First-principles data

HSEsol gives CaO2 (Pna2_1) a calculated band-gap energy of 5.8 eV.

GGA-PBEsol predicts that a neutral H interstitial in KMo6S8 (R-3) (30-atom cell, from the pure elements) has an energy of formation of -0.2 eV.

HSE06 gives the (001) surface of BiInS3 (Pnma) (13.0 Å slab) an IP of 6.5 eV.

HISS predicts that the (11-20) surface of ordered CdS0.4Se0.6 (R3m) (4.2 Å slab) has a calculated direct gap Eg,dir of 3.224 eV.

SG4 predicts that a hafnium dopant on a scandium site in ScIrAu2 (P4/mmm) (1 out of 8) has a DOS near EF (about ±0.4 eV) of 0.214 states/eV per atom.

vdW-DF3-opt2 predicts that H8N2ClF (F-43m) has a hole effective mass (harmonic mean over directions) of 1.729 m_e and a max. Γ phonon freq. (computed cell) of 3133 cm-1.

GGA-PBEsol predicts that a neutral Sb vacancy (site 1 of 3) in In7P4Sb3 (P1) (28-atom cell, from the pure elements) has an energy of formation of 1.8 eV.

r²SCAN predicts that Fe3Mo3Co (I4mm) has a calculated band-gap energy of 0.0 eV.

GGA-PBEsol predicts that the (100) surface of PdAu2Sn6 (C2/m) (15.1 Å slab) has a vacuum work function of 4.4 eV.

SOGGA predicts that a silicon dopant on a germanium site (site 1 of 2) in ordered La4Ge2.5Sn0.5 (I-4) (1 out of 10) has a DOS near EF (about ±0.4 eV) of 0.615 states/eV per atom.

HSE06 gives a two-dimensional structure of GeBi2S4 (R-3m) (2-layer slab) an electron band mass of 0.17 m_e.

GGA-PBEsol predicts that the (001) surface of Nb2Sn3 (Cmce) (10.6 Å slab) has a DOS near EF (about ±0.2 eV) of 0.684 states/eV per atom.

GGA-PBEsol predicts that the (11-20) surface of HfZrCS (R3m) (6.7 Å slab) has a DOS near EF (about ±0.2 eV) of 0.476 states/eV per atom.

r²SCAN+SOC gives a neutral As vacancy (site 2 of 2) in Al3N2As (P3m1) (48-atom cell) a DOS near EF (about ±0.4 eV) of 0.093 states/eV per atom.

HSE06 gives the (100) surface of La3Fe2B2N3 (I4/mmm) (3.6 Å slab) a vacuum work function of 2.4 eV.

HSE06 predicts that the (10-10) surface of HfCu2Al (P6_3/mmc) (3.6 Å slab) (remark: doubtful: it includes the strain energy of another functional's geometry) has a surface formation energy of 2.2 J/m2.